DFT results

rVV10 run on Bi2Te3-type In₂Te₃ [R-3m], Ta dopant on an In site (TaIn), 12.5% Ta finished: electronic DOS in a window of about ±0.4 eV centered on the Fermi energy = 0.395 states/eV per atom